We ran r2SCAN+rVV10 on SrPuO2I (space group P2_1/m) and found that its energy above hull (E_hull) is 30 meV per atom, its energy of cohesion is 5.46 eV per atom, its density ρ is 6.72 g/cm3 and its formation energy with SOC is -2.883 eV per atom.
We ran r2SCAN on MgRh2Al2 (space group P4/mbm) and found that its E_form is -0.86 eV per atom.
When CaBiNiO(PO4)2 (space group Pnma) is calculated with r2SCAN+U, the average Ca Bader charge is 1.69 e, the average Bi Bader charge is 2.26 e, the average Ni Bader charge is 1.42 e, the average P Bader charge is 3.86 e and the average O Bader charge is -1.45 e.
We ran r2SCAN+rVV10 on WTeSe3Br (space group P-1) and found that its magnitude of CQ(Br) is 244 MHz and its highest Br NQR frequency is 123 MHz.